{"compound": "monoclinic Na3NiCr2S6", "space_group": "C2/m", "method": "r2SCAN shifted to the HSE06 gap", "index of refraction along b at a wavelength of 589 nm": 2.64, "refractive index at 6° from [001] at a wavelength of 589 nm": 2.90, "n (λ = 589 nm, E nearly ⊥ bc)": 3.51}